Computed values

[HSE12s] Si2S3O (C2), +2% biaxial strain in the (010) plane: calculated lowest direct bandgap = 4.559 eV, E_strained − E_unstrained = 4.588 meV per atom, average in-plane stress (tensile positive) = 1.731 GPa
[DD-PBE0] ScGaRb2O4 (P2/m): calculated lowest direct bandgap = 5.566 eV